DFT results

Task: estimate the DD-r2SCANH with spin-orbit coupling result for Ba3 O9 Ta2 Zn1 [#164].
Answer: E_g^dir − E_g (DD-r2SCANH) 0.12 eV